Simulation summary

| formula | system | method | remark | result |
|---|---|---|---|---|
| bare Co(0001) | C atom (in C6H6N; bonded to H and 2 C, and to 2 Co of the surface) of the adsorbed product of the step aniline → NHPh* + H* (aniline dissociates at a bond to H), coverage 1.19 per nm² | RPBE ΔSCF on r²SCAN+rVV10 geometries | not checked against measurements; the product may have lower forms | core-level C 1s binding-energy shift (relative to C bonded to H and 2 C in gaseous aniline, C-C 1.39 to 1.40 Å, after adding the adsorbate-free surface's work function) -0.35 eV |
| hydroxylated alpha-phase Al$_{2}$O$_{3}$ (0001) with 15.3 × 10¹⁴ bridging OH groups per cm² | N atom (in a molecule with no bond to the surface; bonded to 2 C) of intact adsorbed 1,2,4-triazole, adsorbate coverage of 0.73 per nm² | PBEsol ΔSCF on r²SCAN+rVV10 geometries | not checked against measurements | core-level N 1s binding-energy shift (relative to N bonded to 2 C in gaseous triazole) -1.40 eV |
| dissociation of adsorbed HCl into adsorbed Cl and H on the Si-terminated NbSi$_{2}$(10$\bar{1}$2) surface precovered with 13.7 O per nm² | slab area 1.53 × 10⁻¹⁴ cm² per cell | harmonic transition-state theory on optB88-vdW//rev-vdW-DF2 | the same calculation in rev-vdW-DF2 missed its lab check on clean surfaces' barriers; the layer has a lower arrangement that the search missed; the surface itself rearranges; counts from the reactant's rearranged layer; the top may be too high, as its layer is in a higher form than the reactant's; may include a further rebuilding of the surface; a lower path, on which other bonds change too, may exist; any barrier to entering the layer is left out; no saddle, as the path falls straight to the products | decadic logarithm of the reactive sticking coefficient at 300 °C in the absence of blocking by the layer -0.4 |
| beta-silicon nitride | hydrogen-vacancy pair (H$_{\mathrm{i}}$–V$_{\mathrm{Si}}$), total magnetization (μB): 0 for q = -1, 1 for q = -2, metastable minimum for q = -1 | r²SCAN | a lower electronic state was found; one charge is never the lowest (negative U); such energies were too low in their lab check | vertical optical emission energy, conduction band to defect, charge -1 before capture 4.08 eV; vertical photoionisation energy for electron release from charge state -2 4.65 eV; E$_{em}$ for hole capture at q = -2 (vertical, if radiative) 0.34 eV; vertical valence-band-to-defect transition energy, initial charge -1 0.91 eV |